First-principles data

cerium trialuminide (CeAl3), (111)-oriented film, thickness ≈ 10 Å, La substituted for the outermost Ce; DFT (LDA); electron work function 3.34 eV
SbTaSe4 (Cm, No. 8), free-standing 2D crystal, 3-layer stack; PBE+D3(BJ); calculated E_gap 0.00 eV
CsCl-type YRh, neutral yttrium monovacancy, simulation box of 32 atoms; DFT (r2SCAN); average outward displacement of the defect's nearest neighbors 0.090 Å; maximum atomic displacement in the host lattice 0.191 Å
PdSeS (P21/c), Sb substituting for S, 1 in 8; DFT (r2SCAN) (remark: doubtful: it includes the strain energy of another functional's geometry); ΔE_sub 0.31 eV